Cr$_{2}$Hf$_{2}$C$_{3}$ [C2/m]
functional: PBEsol
frequency of the lowest Γ-point optical mode (negative values denote imaginary frequencies): 132.7 1/cm

Nb$_{2}$CrFe$_{3}$ [P6$_{3}$/mmc]
functional: MACE-MPA-0 (machine-learned potential)
frequency of the lowest Γ-point optical mode (negative values denote imaginary frequencies): 90.48 1/cm

Au$_{4}$Al$_{3}$ [I4/mmm]
functional: EAM (force field)
remark: doubtful: it relaxed to a cell whose proportions differ from the given one's by over 8%
frequency of the lowest Γ-point optical mode (negative values denote imaginary frequencies): 40.53 1/cm

CaScNi$_{2}$Al$_{4}$ [Amm2]
functional: PBEsol
frequency of the lowest Γ-point optical mode (negative values denote imaginary frequencies): 144.8 1/cm

Si$_{4}$C$_{3}$Sn [R3m]
functional: PBEsol
frequency of the lowest Γ-point optical mode (negative values denote imaginary frequencies): 92.93 1/cm

BeHgZn2S4 [R3m]
functional: PBEsol
frequency of the lowest Γ-point optical mode (negative values denote imaginary frequencies): 27.64 1/cm

AgP$_{2}$F$_{12}$ [P$\bar{1}$]
functional: rVV10
frequency of the lowest Γ-point optical mode (negative values denote imaginary frequencies): 56.11 1/cm

Cd2ZnS2Te [Imm2]
functional: PBEsol
frequency of the lowest Γ-point optical mode (negative values denote imaginary frequencies): 43.14 1/cm